1. aqueous [Cd(C₂H₃O₂)₂(H₂O)₃] complex, distorted octahedral, singlet, ligand bound by 3 carboxyl O; ligand, in any protonation state: acetate: ωB97M-V/SMD//B3LYP-D4 with no outer waters lowest Wiberg bond order from Cd to the ligand's carboxyl O 0.12, highest Wiberg bond order from Cd to the ligand's carboxyl O 0.15, Wiberg bond order from Cd to water 0.09